Formula, Space group, Functional, Result
FeGd4O4Se4, "C2/m, #12", DFT-r2SCAN, volume 19.8 Å³/atom
BaPd2Zn2, I4/mmm, DFT-r2SCAN, "electrons per atom (filled shells, Ba 5p) 6.0; band centre from the Fermi level (filled shells, Ba 5p) -13.52 eV; electrons per atom (filled shells, Pd 4d) 9.6; band centre from the Fermi level (filled shells, Pd 4d) -2.90 eV; electrons per atom (filled shells, Zn 3d) 10; band centre from the Fermi level (filled shells, Zn 3d) -7.33 eV"
SrCeCuSe2S, Cmcm, r²SCAN+rVV10, "electrons per atom (filled shells, Ce 5d) 1.9; electrons per atom (filled shells, Ce 4f) 1.3; band centre from the valence band top (filled shells, Ce 4f) -0.28 eV; electrons per atom (filled shells, Cu 3d) 9.7; band centre from the valence band top (filled shells, Cu 3d) -2.77 eV; electrons per atom (filled shells, Se 4p) 4.9"
SbBO3, "P-1, #2", r²SCAN+rVV10, energy above hull 54 meV/atom; cohesive energy 5.51 eV/atom; density 4.62 g/cm³; formation energy with spin-orbit coupling -1.969 eV/atom
PdSeF6, "R-3, #148", DFT-r2SCAN, mean electron mass 7.40 m_e
C20H20AsF6O4S8, "P-1, #2", r²SCAN+rVV10, unscreened plasma energy of free electrons 0.78 eV; least unscreened plasma energy over polarisations 0.01 eV; lowest plasmon 0.76 eV; interband onset 7.98 eV; width of clear window above plasmon 7.22 eV; sunlight absorbed by an opaque piece 87 %
SnCuLa2S5, "Cmc2_1, #36", DFT-r2SCAN, "electrons per atom (filled shells, La 5d) 1.8; electrons per atom (filled shells, La 4f) 0.2; band centre from the Fermi level (filled shells, La 4f) -2.46 eV; electrons per atom (filled shells, Cu 3d) 9.7; band centre from the Fermi level (filled shells, Cu 3d) -2.28 eV; electrons per atom (filled shells, Sn 5s) 1.6"
Sn4AgRh3Sr2, "P-4m2, #115", DFT-r2SCAN, "electrons per atom (filled shells, Rh 4d) 8.6; band centre from the Fermi level (filled shells, Rh 4d) -2.20 eV; electrons per atom (filled shells, Ag 4d) 9.8; band centre from the Fermi level (filled shells, Ag 4d) -5.48 eV; electrons per atom (filled shells, Sn 5s) 1.5; band centre from the Fermi level (filled shells, Sn 5s) -7.70 eV"
Bi2PtSc6, "P-62m, #189", DFT-r2SCAN, log moment slope with log volume 0.45; hydrostatic bulk modulus 75.2 GPa
CrIr2Si, "I4/mmm, #139", DFT-r2SCAN, states at Fermi level with spin-orbit coupling 0.27 per eV per atom; cohesive energy with spin-orbit coupling 5.70 eV/atom
MoFrCl6, "C2/c, #15", r²SCAN+U+rVV10, nearest neighbours (Mo–Cl) 2.34 Å; nearest neighbours (Fr–Cl) 3.57 Å
Ba3AgAu, Pnma, DFT-r2SCAN, states at Fermi level with spin-orbit coupling 0.76 per eV per atom